Within HSE06, the point defect F_N in c-BN (charge-neutral) (remark: from a small supercell, whose images affect the defect strongly; rough, as a distortion around the defect is nearly unstable) is found to have a stretching force constant between F and B (the nearest B) of 0.8 eV/Å² and a stretching force constant between F and B (the 2nd to 4th nearest B) of -2.0 eV/Å².